Within DD-r²SCAN, a C_{O} center in monoclinic ZrO2 (on the O site with 3 Zr neighbours at a mean 2.09 Å, net spin 1 μB at charge +1 and 0 μB at charge 0, in a metastable form at charge 0) (remark: one charge is never the lowest (negative U); such values missed their lab check) is found to have a vertical emission energy if radiative (electron capture at charge +1) of 1.03 eV and a vertical photoionization energy (electron release from charge 0) of 3.17 eV.
The F_{i}–As_{Si} center in Si (net spin 0 μB at charge +2 and 1 μB at charge +1) was studied in HSE06 hybrid DFT (remark: one charge is never the lowest (negative U); the pair isn't bound at some charges; such energies were too low in their lab check), where its vertical emission energy if radiative (electron capture at charge +2) equals 0.32 eV, its vertical photoionization energy (electron release from charge +1) equals 0.69 eV, its vertical emission energy if radiative (hole capture at charge +1) equals 0.45 eV and its vertical photoionization energy (hole release from charge +2) equals 0.82 eV.
Within HISS, a V_{Y} center in bixbyite Y2O3 (on the Y site with 6 O neighbours at a mean 2.28 Å, net spin 2 μB at charge +1 and 1 μB at charge 0) (remark: the host also self-traps holes; such values missed their lab check) is found to have a vertical emission energy if radiative (hole capture at charge 0) of 0.16 eV and a vertical photoionization energy (hole release from charge +1) of 2.97 eV.
A vacancy of Ga next to interstitial H in beta-Ga2O3 in C2/m (on the Ga site with 4 O neighbours at a mean 1.84 Å, net spin 2 μB at charge 0 and 1 μB at charge -1, in a metastable form at charge 0) was studied in HSE06 hybrid DFT (remark: one charge is never the lowest (negative U); the spin is unsure; such energies were too low in their lab check), where its vertical emission energy if radiative (electron capture at charge 0) equals 1.63 eV and its vertical photoionization energy (electron release from charge -1) equals 4.15 eV.
An Ag_{Mg} center in MgO (net spin 1 μB at charge 0 and 0 μB at charge -1) was studied in HSE06 hybrid DFT (remark: such energies were too low in their lab check), where its vertical emission energy if radiative (electron capture at charge 0) equals 2.56 eV, its vertical photoionization energy (electron release from charge -1) equals 5.12 eV, its vertical emission energy if radiative (hole capture at charge -1) equals 1.42 eV and its vertical photoionization energy (hole release from charge 0) equals 3.98 eV.
An Al_{Hf} center in orthorhombic HfO2 in Pca21 (net spin 1 μB at charge 0 and 0 μB at charge -1) was studied in HSE06 hybrid DFT (remark: the same atoms are lower as another defect; such energies were too low in their lab check), where its vertical emission energy if radiative (electron capture at charge 0) equals 3.56 eV and its vertical photoionization energy (hole release from charge 0) equals 2.53 eV.
Within HISS, the V_{O}–Mg_{Hf} center in HfZrO4 in Pc (on the O site with 2 Hf + 1 Zr neighbours at a mean 2.11 Å, net spin 0 μB at charge 0 and 1 μB at charge -1) (remark: the host also self-traps holes; such values missed their lab check) is found to have a vertical emission energy if radiative (hole capture at charge -1) of 3.85 eV and a vertical photoionization energy (hole release from charge 0) of 6.27 eV.
Within r2SCAN meta-GGA, Mn on Al's site in wurtzite AlN in P63mc (net spin 3 μB at charge +1 and 4 μB at charge 0) (remark: such energies were too low in their lab check) is found to have a vertical emission energy if radiative (electron capture at charge +1) of 2.91 eV, a vertical photoionization energy (electron release from charge 0) of 4.39 eV, a vertical emission energy if radiative (hole capture at charge 0) of 0.52 eV and a vertical photoionization energy (hole release from charge +1) of 2.00 eV.
Within HISS, a Mo_{Si} center in 3C-SiC in F-43m (net spin 1 μB at charge +1 and 2 μB at charge 0) (remark: such values missed their lab check) is found to have a vertical emission energy if radiative (electron capture at charge +1) of 1.00 eV, a vertical photoionization energy (electron release from charge 0) of 1.73 eV, a vertical emission energy if radiative (hole capture at charge 0) of 1.03 eV and a vertical photoionization energy (hole release from charge +1) of 1.76 eV.
Within HISS, a Na_{Al} center in α-Al2O3 in R-3c (net spin 1 μB at charge -1 and 0 μB at charge -2) (remark: such values missed their lab check) is found to have a vertical emission energy if radiative (electron capture at charge -1) of 5.76 eV, a vertical photoionization energy (electron release from charge -2) of 8.94 eV, a vertical emission energy if radiative (hole capture at charge -2) of 0.51 eV and a vertical photoionization energy (hole release from charge -1) of 3.68 eV.